First-principles data

When wurtzite GaN, 180° domain wall, (21-30) wall plane (an IDB* with a kink every 2½ cells, whose step moves those kinks, at +3% biaxial strain across the polar axis) is calculated with r2SCAN+rVV10 (remark: this method missed its lab check), the expansion normal to the domain wall is 6 pm.
We ran r2SCAN+rVV10 on wurtzite ZnO, 180° domain wall, (11-20) wall plane (the armchair inversion boundary, at -3% biaxial strain across the polar axis) (remark: this method missed its lab check) and found that its expansion normal to the domain wall is 10 pm.